Calculated properties

hybrid DFT (HSE06) predicts that chalcopyrite LiInSe2 (space group I-42d) has a formation energy from the elements of -1.01 eV per atom.
r2SCAN+rVV10 gives Ag2SiO3 (space group #19) a formation energy from the elements of -1.60 eV per atom.